{"compound": "water-solvated [Zr(C7H5O3)(OH)3(H2O)2] complex", "system": "distorted octahedral, singlet, ligand bound by 1 carboxyl O, protonated at phenolic O; ligand, in any protonation state: salicylate", "method": "B3LYP-D4/C-PCM with no outer waters", "oxygen–hydrogen bond length for the most positive hydrogen [Å]": 0.970, "zero-point vibrational energy (ZPVE) [kJ mol⁻¹]": 508.5, "ligancy of Zr": 6}
{"compound": "[Au(C10H13N2O8)(OH)]³⁻ anion in water", "system": "linear, singlet, ligand bound by 1 carboxyl O, protonated at amine N; ligand, in any protonation state: ethylenediaminetetraacetate", "method": "B3LYP-D4/C-PCM with no outer waters", "oxygen–hydrogen bond length for the most positive hydrogen [Å]": 0.969, "zero-point vibrational energy (ZPVE) [kJ mol⁻¹]": 682.5, "ligancy of Au": 2}
{"compound": "aqueous [Zr(C6H5O7)(H2O)5]⁺", "system": "square antiprismatic, singlet, ligand bound by 1 alcohol O and 2 carboxyl O, protonated at carboxyl O; ligand, in any protonation state: citrate", "method": "B3LYP-D4/C-PCM with no outer waters", "oxygen–hydrogen bond length for the most positive hydrogen [Å]": 0.971, "zero-point vibrational energy (ZPVE) [kJ mol⁻¹]": 637.4, "ligancy of Zr": 8}
{"compound": "Sn(SO4)(OH)(H2O)2⁻ (aq)", "system": "distorted seesaw, singlet, ligand bound by 1 sulfuryl O; ligand, in any protonation state: sulfate", "method": "B3LYP-D4/C-PCM with no outer waters", "oxygen–hydrogen bond length for the most positive hydrogen [Å]": 0.971, "zero-point vibrational energy (ZPVE) [kJ mol⁻¹]": 207.3, "ligancy of Sn": 4}